Simulation summary

Ag6Al (R-3) was studied in SevenNet-0 (machine-learned potential), where its heat of formation equals 0.0 eV atom⁻¹.
Within DFT (PBEsol), Ba4Mo2SO7 (C2/m, No. 12) is found to have a heat of formation of -2.3 eV atom⁻¹.
Within DFT (PBEsol), TaNb7O12 (R3, No. 146) is found to have a heat of formation of -2.5 eV atom⁻¹.
Within DFT (PBEsol), Sr3AuIn3Ge2 (P-62m) is found to have a heat of formation of -0.6 eV atom⁻¹.
Within hybrid DFT (HSE06), Sc3Rh2 (P-3m1, No. 164) (remark: doubtful: it includes the strain energy of another functional's geometry) is found to have a heat of formation of -0.9 eV atom⁻¹.
Within DFT (r2SCAN), Ti4Co3 (P63/m, No. 176) is found to have a heat of formation of -0.2 eV atom⁻¹.
Within DFT (r2SCAN), BaAu3Si (R3m) is found to have a heat of formation of -0.6 eV atom⁻¹.
Within rVV10, Ti6GeSi2 (P-62m, No. 189) (remark: doubtful: it includes the strain energy of another functional's geometry) is found to have a heat of formation of -0.6 eV atom⁻¹.
AuSn3Sb (P21/c, No. 14) was studied in DFT (LDA) (remark: doubtful: it includes the strain energy of another functional's geometry), where its heat of formation equals 0.0 eV atom⁻¹.
LuCuPbSe3 (Cmcm, No. 63) was studied in DFT (PBEsol), where its heat of formation equals -1.0 eV atom⁻¹.
Ag3Sc2AlO6 (C2/m, No. 12) was studied in MACE-MPA-0+D3(BJ) (machine-learned potential), where its heat of formation equals -2.3 eV atom⁻¹.
Hf3Zr3AuSb2 (P-62m, No. 189) was studied in r²SCAN+SOC (remark: doubtful: it includes the strain energy of another functional's geometry), where its heat of formation equals -0.7 eV atom⁻¹.
Within vdW-DF-cx, Sc4SbS2 (Cmcm, No. 63) (remark: doubtful: it includes the strain energy of another functional's geometry) is found to have a heat of formation of -1.6 eV atom⁻¹.
Within hybrid DFT (HSE06), AgBC4P3N (R3m) is found to have a heat of formation of 0.8 eV atom⁻¹.
Within hybrid DFT (HSE06), BaO3 (Aea2) is found to have a heat of formation of -1.3 eV atom⁻¹.
ZrTi2MoZn2 (Cmmm, No. 65) was studied in DFT (r2SCAN), where its heat of formation equals -0.2 eV atom⁻¹.